DFT results

- IrNiSi2 in Pmn21: PET-OMat-S (machine-learned potential) (remark: without LO-TO splitting) top zone-centre optical mode 456 cm⁻¹
- Pb4I7Br, two-dimensional (2D) nanosheet: DFT-LDA mean nearest-neighbour (NN) spacing 3.114 Å, thickness between the outermost atoms 3.765 Å, a-axis lattice constant 8.865 Å, average nearest-neighbor distance around I (CN = 3) 3.177 Å, average nearest-neighbor distance around Br (CN = 3) 2.995 Å
- Mo4IrPt3 in Pmm2: DFT-LDA (remark: doubtful: the average over energy may be far from the value at the Fermi level itself, and can even change the other way) density of states within about 0.4 eV of the Fermi energy 0.614 states/eV per atom
- β-Si3N4, neutral native Si interstitial, 28-atom supercell: r2SCAN+D4 calculated widest band gap in the vicinity of the Fermi level 1.967 eV, calculated occupied-unoccupied gap 1.273 eV; vs lab value: undoped Si3N4 (amorphous): band gap = 5.0 eV (298 K)